crystal	space group	system	functional	remark	surface energy [J/m2]
Mg3Y3Au2Cu(10-10) surface	#189	t_film = 19.6 Å	SCAN+rVV10	doubtful: it includes the strain energy of another functional's geometry	1.51
HfGaAl(100) surface	#129	t_film = 3.8 Å	r2SCAN	-	1.74
Ca2PtAu	P21/m	(010) surface, 6.6 Å film	HSE06	doubtful: it includes the strain energy of another functional's geometry	0.85
Ca2AlSi	Amm2	(010) surface, 15.5 Å film	r²SCAN+D3(BJ)-ATM	-	1.09